Calculated properties

Formula	Space group	System	Functional	Remark	Electron effective mass m* [m₀]	measured
K5 Na1 S3	P-62m, No. 189	-	PBE	-	0.32	-
magnesium metavanadate	C2/m, No. 12	under an applied pressure of 10 GPa	GLLB-SC	doubtful	2.40	-
Al1 Bi1 Fe2 O6	R3, No. 146	uniaxial strain ε = -0.75% along [0001]	PBEsol	-	1.63	-
BaPbSn2O6	P4/mmm	-	vdW-DF-C09	-	0.21	-
Bi1 Na6 O8 Sb1	P2, No. 3	under biaxial strain of -3% in the (100) plane	PBEsol	-	0.43	-
Pb5SeTe4	R-3m	-	LDA	doubtful	0.11	-
Ge2 Sb1 Sc1 Te5	P3m1, No. 156	-	LDA	doubtful: the gap is so narrow that the bands may be inverted	0.43	-
Hf1 O8 Ti2 Zr1	Cmm2, No. 35	uniaxial strain ε = +1% along [100]	AM05	doubtful: the result may have an error that comes from the set-up or the analysis	1.72	-
sodium chromite	C2/m, No. 12	under biaxial strain of -1.5% in the (001) plane	PBEsol	doubtful	1.82	-
Ga1 O4 Y1 Zn1	R3m, No. 160	-	r2SCAN	-	0.37	-
Bi2SbAsSe3Te3	-	sheet, +2% biaxial strain in its plane	r²SCAN+SOC	-	0.17	-
Ba1 O2 Sn1	P4mm, No. 99	-	r²SCAN+rVV10	-	0.34	-
Mg3 O5 Zn2	I4/mmm, No. 139	-	PBE	-	0.25	-
Ga2 In1 N3	P3m1, No. 156	under biaxial strain of +3% in the (0001) plane	PBEsol	-	0.07	-
S2 Se4 Sn3	-	two-dimensional (2D) nanosheet, under an in-plane biaxial strain of +1.6%	PBEsol	doubtful	0.33	-
Li1 P1 Se2	Cc, No. 9	+2.4% equibiaxial strain in (100), other strain components zero	PBEsol	-	0.36	-
O4 Si1 Sn1	C2, No. 5	under biaxial strain of +1.2% in the (010) plane	PBEsol	-	0.64	-
N4 Sn1 Zr2	Imma, No. 74	-	GLLB-SC	-	0.35	-
Hf1 S1 Se3 Sn1	P3m1, No. 156	+2% equibiaxial strain in (0001), other strain components zero	TPSS	-	0.43	-
tetragonal perovskite barium titanate	-	under an applied pressure of 7.5 GPa	PBE	-	0.59	BaTiO3 (P4mm) at ambient pressure: electron mass = 6.5 m_e
BaPbHfZrO6	I-4	-	mBJ	-	0.54	-
vacancy-ordered double perovskite cesium hexachlorostannate	-	-	r2SCAN	-	0.61	-
O9 Sn1 Sr3 Zr2	P4/mmm, No. 123	-	PBEsol	-	0.43	-
Hg1 S6 Zn5	P3m1, No. 156	-	r2SCAN	-	0.20	-